stack of α-In2Se3 (fourfold side down), α-In2Se3 (fourfold side down) and α-In2Se3 (fourfold side up) (bottom to top) in AbBcA BaAcB AcBbA stacking, atomic planes listed from the bottom, A/B/C for anions and a/b/c for cations; rev-vdW-DF2 (remark: not checked against measurements; rough, as the gap is nearly or fully closed); interlayer distance between the facing atomic planes of layers 1 and 2 from the bottom 2.992 Å; interlayer distance between the facing atomic planes of layers 2 and 3 from the bottom 2.807 Å
a 4-layer stack of WS2 in AbA BcB CbC BaB stacking, sites lettered from the bottom, anions in capitals; rev-vdW-DF2 (remark: not checked against measurements); interlayer distance between the facing atomic planes of layers 1 and 2 from the bottom 3.051 Å; interlayer distance between the facing atomic planes of layers 2 and 3 from the bottom 3.055 Å; interlayer distance between the facing atomic planes of layers 3 and 4 from the bottom 3.052 Å
bilayer MoS$_2$ capped with a single layer of WS$_2$ in an AbA CaC AbA arrangement, anion positions in capital letters, lowest plane first, strained to remove the lattice mismatch; DFT (LDA) (remark: not checked against measurements); interlayer distance between the facing atomic planes of layers 1 and 2 from the bottom 2.894 Å; interlayer distance between the facing atomic planes of layers 2 and 3 from the bottom 2.926 Å
5-layer stack of BN in Ab Bc Ab Bc Ca stacking, atomic planes listed from the bottom, A/B/C for anions and a/b/c for cations; r2SCAN+rVV10; interlayer distance between the facing atomic planes of layers 1 and 2 from the bottom 3.277 Å; interlayer distance between the facing atomic planes of layers 2 and 3 from the bottom 3.261 Å; interlayer distance between the facing atomic planes of layers 3 and 4 from the bottom 3.262 Å; interlayer distance between the facing atomic planes of layers 4 and 5 from the bottom 3.277 Å
stack of 3 WSe$_2$ monolayers arranged AbA, BcB, CaC from bottom to top, atomic planes listed from the bottom, A/B/C for anions and a/b/c for cations; rev-vdW-DF2 (remark: not checked against measurements); interlayer distance between the facing atomic planes of layers 1 and 2 from the bottom 3.184 Å; interlayer distance between the facing atomic planes of layers 2 and 3 from the bottom 3.184 Å
stack of α-In2Se3-type Ga2Se3 (fourfold side down), α-In2Se3-type Ga2Se3 (fourfold side down) and α-In2Se3-type Ga2Se3 (fourfold side up) (bottom to top) in AbBcA BaAcB AcBbA stacking, atomic planes listed from the bottom, A/B/C for anions and a/b/c for cations; optB86b-vdW (remark: not checked against measurements; rough, as the gap is nearly or fully closed); interlayer distance between the facing atomic planes of layers 1 and 2 from the bottom 3.160 Å; interlayer distance between the facing atomic planes of layers 2 and 3 from the bottom 3.034 Å
AbA-BcB-CaC-AbA-BcB stacked MoS$_2$ with layer number N = 5, atomic planes listed from the bottom, A/B/C for anions and a/b/c for cations; DFT (LDA) (remark: not checked against measurements); interlayer distance between the facing atomic planes of layers 1 and 2 from the bottom 2.889 Å; interlayer distance between the facing atomic planes of layers 2 and 3 from the bottom 2.898 Å; interlayer distance between the facing atomic planes of layers 3 and 4 from the bottom 2.898 Å; interlayer distance between the facing atomic planes of layers 4 and 5 from the bottom 2.890 Å
a 3-layer stack of GaS in AbbA BccB AbbA stacking, sites lettered from the bottom, anions in capitals; DFT (LDA) (remark: not checked against measurements); interlayer distance between the facing atomic planes of layers 1 and 2 from the bottom 3.016 Å; interlayer distance between the facing atomic planes of layers 2 and 3 from the bottom 3.016 Å
4-layer stack of InSe in AbbA BccB CbbC AccA stacking, atomic planes listed from the bottom, A/B/C for anions and a/b/c for cations; optB86b-vdW (remark: not checked against measurements); interlayer distance between the facing atomic planes of layers 1 and 2 from the bottom 3.011 Å; interlayer distance between the facing atomic planes of layers 2 and 3 from the bottom 3.074 Å; interlayer distance between the facing atomic planes of layers 3 and 4 from the bottom 3.011 Å
a 3-layer stack of MoSi2N4 in AbBcBbA BcCaCcB CaAbAaC stacking, sites lettered from the bottom, anions in capitals; DFT (LDA) (remark: not checked against measurements); interlayer distance between the facing atomic planes of layers 1 and 2 from the bottom 2.997 Å; interlayer distance between the facing atomic planes of layers 2 and 3 from the bottom 2.997 Å
AbA BcB AbA BcB polytype of 4-layer MoSe$_2$, atomic planes listed from the bottom, A/B/C for anions and a/b/c for cations; optB86b-vdW (remark: not checked against measurements); interlayer distance between the facing atomic planes of layers 1 and 2 from the bottom 3.166 Å; interlayer distance between the facing atomic planes of layers 2 and 3 from the bottom 3.169 Å; interlayer distance between the facing atomic planes of layers 3 and 4 from the bottom 3.169 Å
1L-WSe$_2$/1L-MoSe$_2$/1L-WSe$_2$ (AbA BaB AbA), anion positions in capital letters, lowest plane first, strained to remove the lattice mismatch; DFT (LDA) (remark: not checked against measurements); interlayer distance between the facing atomic planes of layers 1 and 2 from the bottom 3.060 Å; interlayer distance between the facing atomic planes of layers 2 and 3 from the bottom 3.060 Å
3-layer stack of H-MoTe2 in AbA BcB AbA stacking, atomic planes listed from the bottom, A/B/C for anions and a/b/c for cations; rev-vdW-DF2 (remark: not checked against measurements); interlayer distance between the facing atomic planes of layers 1 and 2 from the bottom 3.439 Å; interlayer distance between the facing atomic planes of layers 2 and 3 from the bottom 3.439 Å